DFT results

trigonal K3Nb3O6(BO3)2 (P31m, trigonal); HSE06 hybrid DFT; theoretical electronic band gap: 3.9 eV
orthorhombic LuCu2InO4 (Pnnm, orthorhombic); r2SCAN meta-GGA; magnetic moment: 0.0 μB per atom
Al2O3: α-Al2O3 with 2 N added and 1 O removed, in charge state −2, structure 2a497b; PBEsol; energy change from the start: -2.05 eV
orthorhombic Cr2Fe3GaGe (Cmmm, orthorhombic); r2SCAN meta-GGA; magnetic moment: 0.4 μB per atom